At the r²SCAN level, a (010) slab of MoCr2C in Cmcm (treated as non-magnetic) shows a work function of 4.72 eV.